CoSeBr (space group No. 59) / r²SCAN+rVV10 / formation energy: -0.40 eV per atom
CdAgTi4C2 (space group No. 187) / r2SCAN / formation energy: -0.57 eV per atom
LiErSn (space group P63mc) / r2SCAN / formation energy: -0.73 eV per atom
CaF2 (space group Fm-3m) / r²SCAN0 / formation energy: -4.33 eV per atom [expt.: formation enthalpy -4.198 eV/atom (298.15 K)]
ZnIrTb2 (space group No. 11) / r2SCAN / formation energy: -0.72 eV per atom
Y3AsSe2 (space group C2/m) / r2SCAN / formation energy: -2.00 eV per atom
δ-Y2S3 (space group P21/m) / r2SCAN / formation energy: -2.40 eV per atom [expt.: formation enthalpy -1180 kJ/mol (298 K)]
OsGaO4 (space group No. 109) / r2SCAN / formation energy: -1.50 eV per atom
Ge2SeS (space group No. 11) / r²SCAN+rVV10 / formation energy: -0.24 eV per atom
AlSrF5 (space group No. 14) / r²SCAN+rVV10 / formation energy: -4.10 eV per atom
double perovskite TaYSr2O6 / r²SCAN+rVV10 / formation energy: -3.53 eV per atom
Sn4RhNi (space group No. 123) / r2SCAN / formation energy: -0.28 eV per atom
WHf2Si2 (space group No. 127) / r2SCAN / formation energy: -0.74 eV per atom
NiPbF6 (space group No. 148) / r2SCAN / formation energy: -2.16 eV per atom
Bi3ScO6 (space group R-3) / r²SCAN+rVV10 / formation energy: -1.92 eV per atom
Sc3AgS (space group Pnma) / r2SCAN / formation energy: -0.95 eV per atom
ZnCd2Te2S (space group No. 36) / r²SCAN+rVV10 / formation energy: -0.61 eV per atom
Co8Zr3Mg (space group No. 160) / r2SCAN / formation energy: -0.19 eV per atom
YLa2O3 (space group No. 164) / r2SCAN / formation energy: -3.08 eV per atom
DySF (space group No. 129) / r²SCAN+rVV10 / formation energy: -3.44 eV per atom
SnAlCuSe4 (space group No. 82) / HSE06 / formation energy: -0.63 eV per atom
Hf3Te2 (space group No. 139) / r²SCAN+rVV10 / formation energy: -0.71 eV per atom
kappa-phase Mo4Zr9O3 / r2SCAN / formation energy: -1.18 eV per atom
cubic NiP2 (space group No. 205) / r2SCAN / formation energy: -0.43 eV per atom [expt.: NiP2 (C2/c): formation enthalpy -129.3 kJ/mol, or -0.4467 eV/atom (298 K, relative to white phosphorus)]
Hg8Se7S (space group No. 216) / HSE06 / formation energy: -0.31 eV per atom
Sn2Ag2Ba (space group No. 139) / r²SCAN+rVV10 / formation energy: -0.45 eV per atom
As3Se2 (space group No. 166) / optB86b-vdW / formation energy: -0.03 eV per atom
MgZnSnO4 (space group Imma) / r²SCAN+rVV10 / formation energy: -2.19 eV per atom
AuGeTe (space group No. 31) / r²SCAN+rVV10 / formation energy: -0.02 eV per atom
Hg5O2F5 (space group No. 12) / r²SCAN+rVV10 / formation energy: -1.18 eV per atom
V2O5 (space group No. 12) / r²SCAN+rVV10 / formation energy: -2.49 eV per atom [expt.: V2O5 (Pmmn): formation enthalpy -2.31 eV/atom (298 K)]
Ba4Si23 (space group No. 223) / r2SCAN / formation energy: -0.13 eV per atom